Calculated properties

Zn$_4$Mg$_3$Se$_7$ (R3m, No. 160), Bi$_{\mathrm{Se}}$ (site 7 of 7), sublattice concentration 1/21 by HSE06 → substitution energy 4.02 eV